[ωB97M(2) with measured sublimation enthalpies] reaction Ru(PF3)5(g) + 15/2 H2(g) + 5 NH3(g) → Ru(s) + 5/2 N2(g) + 5 PH3(g) + 15 HF(g) (remark: the same calculation in ωB97M-V missed its lab check): reaction enthalpy at 298 K = 12.45 eV
[CCSD(T) with measured sublimation enthalpies] reaction Rh(C2H4)2(acac)(g) + 9/2 CH3OH(g) → Rh(s) + Hacac(g) + 9/2 HCHO(g) + 4 CH4(g), Hacac: acetylacetone (enol), acac: acetylacetonate: reaction enthalpy at 298 K = -0.13 eV
[ωB97M(2) with measured sublimation enthalpies] reaction 4 Zn(C2H5)2(g) + 2 MoOCl3(g) → Mo(s) + MoO2Cl2(g) + 4 Zn(C2H5)Cl(g) + 4 C2H4(g) + 2 H2(g) (remark: the same calculation in ωB97M-V missed its lab check): reaction enthalpy at 298 K = -1.29 eV
[ωB97M-V with measured sublimation enthalpies] reaction Ir(C2H4)2Cp(g) + 9 NH3(g) → Ir(s) + 9 HCN(g) + 31/2 H2(g) (remark: this method missed its lab check): reaction enthalpy at 298 K = 15.43 eV